First-principles data

GeF₂ (space group P2₁2₁2₁), (012) surface
functional: r²SCAN+rVV10
γ_surf: 0.3 J/m^2

SrMg₆Al₆Ti₂O₂₀ (space group R3̄)
functional: r²SCAN+U
decomposition energy ΔE_d (compound minus competing phases): 76 meV atom⁻¹

Pb₁₅Zr₁₆O₄₅(TeO₃) (space group P1)
functional: r2SCAN
formation energy per atom: -2.7 eV per atom

Hg₂SiO₄ (space group Fddd)
functional: r2SCAN
density: 8.20 g/cm^3
decomposition energy ΔE_d (compound minus competing phases): 15 meV atom⁻¹
cohesive energy: 3.93 eV per atom

Na₃LiNb₄O₁₂ (space group R3̄)
functional: PBEsol
average volume per atom: 12 Å³/atom

perovskite SrHfS₃, P dopant on a S site
functional: r²SCAN+rVV10, against HSE06's band edges
peak position of the acceptor luminescence band: 0.80 eV
classical energy barrier to non-radiative capture at the defect: 0.34 eV

CuInSi2P4 (space group I-4)
functional: DD-r²SCANH with spin-orbit coupling
calculated bandgap: 1.6 eV

Hf₂CuBeAl₂ (space group C2/m)
functional: r2SCAN
formation energy per atom: -0.4 eV per atom

RbAgCuVTe4 (space group Ama2)
functional: HSE06
calculated bandgap: 1.2 eV

HgCd₃Ta₄O₁₄ (space group Pmna), (010) surface
functional: r2SCAN
γ_surf: 1.3 J/m^2

LiNbSiO5 (space group P21/c)
functional: r2SCAN
shear elastic modulus: 57 GPa
elastic modulus: 147 GPa

Fe₃Co₄Ge (space group P4/mmm)
functional: r2SCAN
shear elastic modulus: 111 GPa
elastic modulus: 281 GPa

Er2Pt2O7 (space group Fd-3m), (211) surface
functional: r2SCAN
remark: may be polar
γ_surf: 2.2 J/m^2

LiCa₄YMg₂S₈ (space group C2/m)
functional: r2SCAN
density: 2.76 g/cm^3
decomposition energy ΔE_d (compound minus competing phases): 30 meV atom⁻¹
cohesive energy: 4.71 eV per atom

K₂Mg₅B₄N₈ (space group C2/c)
functional: r2SCAN
shear elastic modulus: 14 GPa
elastic modulus: 40 GPa

Y2Co3Ga (space group P63/mmc)
functional: r2SCAN
formation energy per atom: -0.3 eV per atom

chalcopyrite In₀.₅Al₀.₅As
functional: r²SCAN+rVV10
shear elastic modulus: 36 GPa
elastic modulus: 92 GPa

Mn2NbGa (space group Cmcm)
functional: r2SCAN
K_0: 100 GPa

Na₂CuSbS₄ (space group I4̄)
functional: r2SCAN
density: 3.08 g/cm^3
decomposition energy ΔE_d (compound minus competing phases): 34 meV atom⁻¹
cohesive energy: 3.26 eV per atom

KCuS (space group Pnma)
functional: r²SCAN+rVV10
net spin moment: 0.0 Bohr magnetons per atom

ZnBeSc(PO₄)F₄ (space group I4̄m2)
functional: r2SCAN
average volume per atom: 10 Å³/atom

double perovskite Sr₂AlTaO₆
functional: r2SCAN
calculated minimum direct energy gap: 4.17 eV

Mg₅Tl₂In₁₂Si₅As₄P₂₀ (space group I4̄2m)
functional: r2SCAN
density: 4.25 g/cm^3
decomposition energy ΔE_d (compound minus competing phases): 27 meV atom⁻¹
cohesive energy: 3.39 eV per atom

CrAlSi (space group Fdd2)
functional: r2SCAN
average volume per atom: 13 Å³/atom